With r2SCAN+rVV10, we obtain for hexagonal Sc₃Si₂B₄ (P-62m, #189) a net magnetization of 0.0 μB per atom.
Calculations on InSn4Sb7 (P3m1) with r2SCAN+rVV10, from the optical spectrum yield a plasma frequency of the Drude term of 4.23 eV.
With the Boltzmann equation for a metal (on r2SCAN's electron-phonon coupling, with PBEsol's spin-orbit correction), we obtain for tetragonal tantalum boride Ta₃B₂ (P4/mbm, #127) a r2SCAN electron mean free path at 300 K, including any spin-orbit correction of 16.9 nm, a phonon contribution to the electrical resistivity at 300 K of 9.81 μΩ cm, a 300 K resistivity of 8-nm-wide square nanowires from r2SCAN, corrected for spin-orbit interaction where applicable of 20.5 μΩ cm, a Drude momentum relaxation time of electrons at 300 K in r2SCAN, with any spin-orbit coupling correction included of 23.8 fs, a ρ_max/ρ_min over directions (r2SCAN, SOC-corrected where applicable) of 1.77 and a lowest principal value of ρe-ph at 300 K from r2SCAN with any correction for spin-orbit interaction of 6.98 μΩ cm.
Calculations on the (11-20) surface of HfGe4S6 (R3c) with r2SCAN+rVV10 yield a specific surface energy of 0.1 J m⁻².
With HSE06 hybrid DFT, we obtain for monoclinic BaSrScGaO₅ (C2, #5) (temperature: 300) a phonon thermal conductivity along c at 300 K from Boltzmann transport calculations with the HSE06 hybrid functional of 2.32 W m⁻¹ K⁻¹.
With r2SCAN meta-GGA, we obtain for AlSiCN (Pmn21) a shear modulus μ of 160 GPa and a modulus of elasticity of 386 GPa.
Calculations on the (101) surface of tetragonal vanadium dihydride (I4/mmm, #139) with r2SCAN meta-GGA yield a specific surface energy of 1.0 J m⁻².
Calculations on tetragonal titanium tantalum oxide Ti₆Ta₂O (I4/mmm, #139) with r2SCAN meta-GGA yield a net magnetization of 0.2 μB per atom.
Calculations on K2NiF4-type Ba2RuO4 (I4/mmm) with r2SCAN, with independent particles yield an extinction coefficient k of the film at 365 nm of 0.73 and a film n at 365 nm of 2.28.
With r2SCAN meta-GGA, we obtain for tetragonal Sc₄Rh₃Ir intermetallic (I4/mmm, #139) a formation enthalpy of -1.1 eV/atom.
Calculations on ilmenite-type magnesium metagermanate (R-3, #148) (temperature: 300) with Boltzmann equation in r2SCAN yield a mean κ_lat at T = 300 K obtained by solving the phonon Boltzmann equation with r2SCAN force constants of 16.98 W m⁻¹ K⁻¹, a lattice thermal conductivity along the least conductive direction at 300 K (r2SCAN) of 14.7 W m⁻¹ K⁻¹, a r2SCAN Boltzmann-transport lattice thermal conductivity anisotropy (highest/lowest direction) at 300 K of 1.23, a ⟨Γ/ω⟩ (phonon BTE, r2SCAN, 300 K) of 1.16 % and a ratio of coherence conductivity κc to total lattice thermal conductivity κL at 300 K (BTE with the r2SCAN functional) of 2.14 %.
Calculations on Bi2Te (P-3m1) with r2SCAN meta-GGA yield a transport spin polarization (negative if minority spins dominate) of 0.00 %, a smallest principal plasma frequency of 10.01 eV, a largest principal plasma frequency of 10.42 eV, a resistivity–MFP product of 7.2 10⁻¹⁶ Ω m², a ρλ along the best axis of 7.0 10⁻¹⁶ Ω m² and a ρλ along the worst axis of 7.3 10⁻¹⁶ Ω m².
With HSE06 hybrid DFT, we obtain for cubic Hg₃TeO₆ (Ia-3d, #230) a calculated electronic band gap of 2.1 eV.
Calculations on monoclinic hafnium oxide with PBE0 yield an electronic contribution to the dielectric constant of 4.25, a frequency of the lowest Γ-point optical mode of 112 cm-1 and an ω_max(Γ) with LO–TO splitting of 810 cm-1. In the lab, HfO2 (phase not stated) shows an electronic permittivity of 4 (refractive index squared).
With r2SCAN meta-GGA, we obtain for the (001) surface of orthorhombic Hf₂TiPt₃Zn₃ intermetallic (Cmcm, #63) a specific surface energy of 1.7 J m⁻².
With r2SCAN meta-GGA, we obtain for orthorhombic barium hafnium tantalum oxide Ba₃Hf₄Ta₄O₂₁ (Cmcm, #63) a volume of 14 A^3/atom.
With G₀W₀@r2SCAN (with r2SCAN's spin-orbit coupling added), we obtain for triclinic TlNbI₃Br₂Cl (P1, #1) a calculated minimum direct band gap (G0W0+SOC) of 1.93 eV and a calculated minimum direct gap minus fundamental gap from G0W0 with spin-orbit coupling of 0.00 eV.
With r2SCAN meta-GGA, we obtain for the (110) surface of tetragonal Rh₃ZnGa₂ intermetallic (P4/mmm, #123) a WF of 4.7 eV.
With Boltzmann equation in r2SCAN+rVV10, we obtain for monoclinic thallium copper hafnium telluride TlCuHfTe₃ (P2₁/m, #11) (temperature: 300) a mean κ_lat at T = 300 K obtained by solving the phonon Boltzmann equation with r2SCAN force constants of 0.53 W m⁻¹ K⁻¹, a lowest directional κL at 300 K (r2SCAN, phonon BTE) of 0.24 W m⁻¹ K⁻¹, a r2SCAN Boltzmann-transport lattice thermal conductivity anisotropy (highest/lowest direction) at 300 K of 3.52, a ⟨Γ/ω⟩ (phonon BTE, r2SCAN, 300 K) of 4.40 % and a ratio of coherence conductivity κc to total lattice thermal conductivity κL at 300 K (BTE with the r2SCAN functional) of 20.12 %.
With Boltzmann equation in r2SCAN, we obtain for ZnGe(BO3)2 (R-3) (temperature: 300, grain: 20) a mean κ_lat at T = 300 K obtained by solving the phonon Boltzmann equation with r2SCAN force constants of 11.33 W m⁻¹ K⁻¹, a lowest directional κL at 300 K (r2SCAN, phonon BTE) of 8.77 W m⁻¹ K⁻¹, a r2SCAN Boltzmann-transport lattice thermal conductivity anisotropy (highest/lowest direction) at 300 K of 1.44, a ⟨Γ/ω⟩ (phonon BTE, r2SCAN, 300 K) of 1.14 %, a ratio of coherence conductivity κc to total lattice thermal conductivity κL at 300 K (BTE with the r2SCAN functional) of 2.64 % and an average lattice thermal conductivity at 300 K for a grain size of 20 nm (r2SCAN) of 4.8 W m⁻¹ K⁻¹.
With r2SCAN+rVV10, we obtain for hexagonal cesium dithionate (P6₃mc, #186) a formation enthalpy of -1.8 eV/atom.
Calculations on orthorhombic Li₂Ti₃Pt₂AuAl₃ (Imm2, #44) with B3LYP yield a volume of 16 A^3/atom.
Calculations on orthorhombic HfSnGeS₄ (Pnma, #62) with r2SCAN+rVV10 yield a volume of 23 A^3/atom.
Calculations on monoclinic lithium niobium molybdenum sulfide LiNbMoS₄ (P2/m, #10) (temperature: 300) with r2SCAN+rVV10 yield a lattice thermal conductivity along the most conductive direction at 300 K (BTE, r2SCAN) of 32.25 W m⁻¹ K⁻¹, an average lattice thermal conductivity κL at 300 K without isotope scattering (Boltzmann transport equation, r2SCAN) of 22.47 W m⁻¹ K⁻¹, a r2SCAN BTE 4ph share of heat-carrying phonon scattering at T = 300 K of 3.3 %, a MFP below which phonons contribute 50% of κ_lat at 300 K (r²SCAN, BTE) of 64.3 nm, a κL along a at 300 K (BTE, r2SCAN) of 29.50 W m⁻¹ K⁻¹ and a r2SCAN lattice thermal conductivity κL in the b direction at 300 K from the phonon Boltzmann equation of 32.25 W m⁻¹ K⁻¹.